Calculated properties

Within harmonic transition-state theory on r2SCAN+rVV10//rev-vdW-DF2, the ZrCpCl3 + Al(CH3)2Cl → ZrCpCl2 + Al(CH3)2Cl2 reaction on Al-terminated ZrAl3(110) in the D0_23 structure, all species adsorbed (remark: the same calculation in rev-vdW-DF2 missed its lab check on barriers; further bonds break past the saddle) is found to have a lg(kf/s⁻¹) at 200 °C, site-normalised, unit coverages of 1.1, a lg(kf/s⁻¹) at 300 °C, site-normalised, unit coverages of 3.0, a lg(kf/s⁻¹) at 400 °C, site-normalised, unit coverages of 4.3 and a base-10 logarithm of the per-site reverse rate constant in s⁻¹ at 300 °C and unit coverages of 1.7.

Within harmonic transition-state theory on optB88-vdW//rev-vdW-DF2, HCOOH(ads) → COOH(ads) + H(ads) on acetylacetonate-covered Ir(211) (1.6 ligands/nm²) (1.82 nm² cell, acac: acetylacetonate) (remark: the same calculation in rev-vdW-DF2 missed its lab check on clean surfaces' barriers; the layer rearranges into a lower form than its reference; the layer has a lower arrangement that the search missed; counts from the reactant's rearranged layer; the top may be too high, as its layer is in a higher form than the reactant's; the search may have missed a lower arrangement of the layer) is found to have a log₁₀ of the forward rate constant kf (s⁻¹) at 200 °C of 9.5, a log₁₀ of the forward rate constant kf (s⁻¹) at 300 °C of 10.0 and a log₁₀ of the forward rate constant kf (s⁻¹) at 400 °C of 10.4.